Calculated properties

When NaPa3O8 (sodium protactinium oxide) (C2/m) is calculated with r2SCAN+rVV10, the frequency of the softest optical mode at the Brillouin-zone center is 99 1/cm and the highest Γ-point phonon frequency including LO–TO splitting is 673 1/cm. When Zr2SiAs3 (P-4m2) is calculated with r2SCAN, the frequency of the softest optical mode at the Brillouin-zone center is 75 1/cm and the frequency of the highest optical mode at q = 0 neglecting LO–TO splitting is 289 1/cm. When α-Zn2SiO4 is calculated with r2SCAN+rVV10, the frequency of the softest optical mode at the Brillouin-zone center is 72 1/cm and the highest Γ-point phonon frequency including LO–TO splitting is 1011 1/cm. We ran r2SCAN+D4 on AuSCl (P2_1/c) and found that its frequency of the softest optical mode at the Brillouin-zone center is 59 1/cm and its highest Γ-point phonon frequency including LO–TO splitting is 378 1/cm. When SnIBr (P21/c) is calculated with r2SCAN+rVV10, the frequency of the softest optical mode at the Brillouin-zone center is 23 1/cm, the highest Γ-point phonon frequency including LO–TO splitting is 177 1/cm and the smallest principal static dielectric constant is 8.69. When KLaS2 (potassium lanthanum sulfide) (R-3m) is calculated with r2SCAN+rVV10, the frequency of the softest optical mode at the Brillouin-zone center is 101 1/cm, the highest Γ-point phonon frequency including LO–TO splitting is 294 1/cm, the frequency of the softest polar mode is 158 1/cm and the birefringence Δn at zero frequency is 1.02. When ScOF (R-3m) is calculated with r2SCAN+D4, the frequency of the softest optical mode at the Brillouin-zone center is 188 1/cm, the highest Γ-point phonon frequency including LO–TO splitting is 688 1/cm and the smallest principal static dielectric constant is 15.30. When CdK2I2F2 (I4/mmm) is calculated with r2SCAN+rVV10, the frequency of the softest optical mode at the Brillouin-zone center is 44 1/cm and the highest Γ-point phonon frequency including LO–TO splitting is 331 1/cm. When LiIn5Te8 (lithium indium telluride) (P-42m) is calculated with r2SCAN+rVV10, the frequency of the softest optical mode at the Brillouin-zone center is 34 1/cm and the highest Γ-point phonon frequency including LO–TO splitting is 340 1/cm. We ran r2SCAN+rVV10 on LiCaBi intermetallic (Pnma) and found that its frequency of the softest optical mode at the Brillouin-zone center is 50 1/cm and its highest Γ-point phonon frequency including LO–TO splitting is 352 1/cm. We ran r2SCAN+rVV10 on AgCu2VTe4 (P-42m) and found that its frequency of the softest optical mode at the Brillouin-zone center is 49 1/cm and its highest Γ-point phonon frequency including LO–TO splitting is 286 1/cm. We ran r2SCAN+rVV10 on Ga4GeS4 (I-4) and found that its frequency of the softest optical mode at the Brillouin-zone center is 98 1/cm, its highest Γ-point phonon frequency including LO–TO splitting is 367 1/cm and its Pekar factor 1/ε∞ − 1/ε_0 is 0.0453. We ran r2SCAN+D4 on HfNI (Pmmn) and found that its frequency of the softest optical mode at the Brillouin-zone center is 42 1/cm and its highest Γ-point phonon frequency including LO–TO splitting is 669 1/cm. We ran r2SCAN+rVV10 on IrGa3TeS2 (Cm) and found that its frequency of the softest optical mode at the Brillouin-zone center is 95 1/cm and its highest Γ-point phonon frequency including LO–TO splitting is 364 1/cm. When YAl2AsSe6 (P1) is calculated with r2SCAN+rVV10, the frequency of the softest optical mode at the Brillouin-zone center is 48 1/cm and the highest Γ-point phonon frequency including LO–TO splitting is 418 1/cm. We ran r2SCAN+rVV10 on K2MoSe4 (P21/m) and found that its frequency of the softest optical mode at the Brillouin-zone center is 36 1/cm and its highest Γ-point phonon frequency including LO–TO splitting is 366 1/cm. When GeI2 (R-3m) is calculated with r2SCAN+D4, the frequency of the softest optical mode at the Brillouin-zone center is 57 1/cm and the highest Γ-point phonon frequency including LO–TO splitting is 186 1/cm. When K2TlCl3 (C2/m) is calculated with r2SCAN+rVV10, the frequency of the softest optical mode at the Brillouin-zone center is 29 1/cm, the highest Γ-point phonon frequency including LO–TO splitting is 204 1/cm and the Pekar factor 1/ε∞ − 1/ε_0 is 0.242. We ran r2SCAN+rVV10 on Pb2SnF6 (lead tin fluoride) (P2_1/c) and found that its frequency of the softest optical mode at the Brillouin-zone center is 22 1/cm, its highest Γ-point phonon frequency including LO–TO splitting is 441 1/cm and its smallest principal static dielectric constant is 14.79. We ran r2SCAN+rVV10 on KScS2O8 (P-3) and found that its frequency of the softest optical mode at the Brillouin-zone center is 94 1/cm and its highest Γ-point phonon frequency including LO–TO splitting is 1303 1/cm. We ran r2SCAN+rVV10 on CsSnTaS5 (cesium tin tantalum sulfide) (P1) and found that its frequency of the softest optical mode at the Brillouin-zone center is 36 1/cm and its highest Γ-point phonon frequency including LO–TO splitting is 450 1/cm. When K2Li2Be3F10 (potassium lithium beryllium fluoride) (Fdd2) is calculated with r2SCAN+rVV10, the frequency of the softest optical mode at the Brillouin-zone center is 29 1/cm and the highest Γ-point phonon frequency including LO–TO splitting is 1014 1/cm. We ran r2SCAN+rVV10 on AgScP2S6 (P-31c) and found that its frequency of the softest optical mode at the Brillouin-zone center is 27 1/cm, its highest Γ-point phonon frequency including LO–TO splitting is 599 1/cm and its smallest principal static dielectric constant is 5.39. We ran r2SCAN+rVV10 on Li3AuTe2 (lithium gold telluride) (R-3c) and found that its frequency of the softest optical mode at the Brillouin-zone center is 37 1/cm and its highest Γ-point phonon frequency including LO–TO splitting is 330 1/cm.